We ran DFT-r2SCAN on InCrSeF2 in P4/mmm and found that its Curie temp. is 190 K, its mean-field critical temperature is 284 K, its asymptotic Curie temperature is 284 K, its bandwidth of spin-wave excitations is 70 meV, its magnon stiffness is 126 meV Å² and its exchange constant A is 2.2 pJ/m.

We ran DFT-r2SCAN on AgMoBr6 in R-3 and found that its Curie temp. is 368 K, its mean-field critical temperature is 435 K, its asymptotic Curie temperature is 435 K, its magnon stiffness is 2260 meV Å² and its exchange constant A is 4.2 pJ/m.

We ran DFT-r2SCAN on MnRuV2 in Fm-3m and found that its Curie temp. is 1610 K, its mean-field critical temperature is 1910 K, its asymptotic Curie temperature is -2590 K and its bandwidth of spin-wave excitations is 903 meV.

We ran DFT-r2SCAN on La5Si2As2 in Cmce and found that its Curie temp. is 44 K, its mean-field critical temperature is 60 K, its asymptotic Curie temperature is 60 K and its bandwidth of spin-wave excitations is 50 meV.

When MoCr3Ga2C2 in P3m1 is calculated with DFT-r2SCAN, the Curie temp. is 427 K, the asymptotic Curie temperature is -28 K, the magnon stiffness is 440 meV Å² and the exchange constant A is 3.0 pJ/m.

We ran DFT-r2SCAN on AsNi9V2 in P4/mmm and found that its Curie temp. is 118 K, its mean-field critical temperature is 149 K, its bandwidth of spin-wave excitations is 118 meV, its magnon stiffness is 495 meV Å² and its exchange constant A is 2.8 pJ/m.

When Ca3LaSn2 in Pmc21 is calculated with DFT-r2SCAN, the Curie temp. is 191 K, the mean-field critical temperature is 250 K, the asymptotic Curie temperature is 250 K, the bandwidth of spin-wave excitations is 222 meV, the magnon stiffness is 1000 meV Å² and the exchange constant A is 2.0 pJ/m.

When FeS2Sc6 in P-62m is calculated with DFT-r2SCAN, the Curie temp. is 287 K, the mean-field critical temperature is 435 K, the asymptotic Curie temperature is 435 K, the bandwidth of spin-wave excitations is 244 meV, the magnon stiffness is 676 meV Å² and the exchange constant A is 2.8 pJ/m.

We ran DFT-r2SCAN on FeNb2Si2 in Immm and found that its Curie temp. is 369 K, its mean-field critical temperature is 530 K, its asymptotic Curie temperature is 530 K, its bandwidth of spin-wave excitations is 333 meV, its magnon stiffness is 910 meV Å² and its exchange constant A is 9.3 pJ/m.

When Cu2EuF2S2Sr in P4mm is calculated with r²SCAN+U, the Curie temp. is 1.7 K, the mean-field critical temperature is 2.7 K, the asymptotic Curie temperature is 2.7 K, the bandwidth of spin-wave excitations is 0.28 meV, the magnon stiffness is 0.50 meV Å² and the exchange constant A is 0.01 pJ/m.

We ran r²SCAN+U on EuIn2Rh in Cmcm and found that its Curie temp. is 29 K, its mean-field critical temperature is 35 K, its asymptotic Curie temperature is 35 K and its bandwidth of spin-wave excitations is 4.8 meV.

When Ti8Mo2Fe in C2/m is calculated with DFT-r2SCAN, the Curie temp. is 238 K, the mean-field critical temperature is 307 K and the asymptotic Curie temperature is 307 K.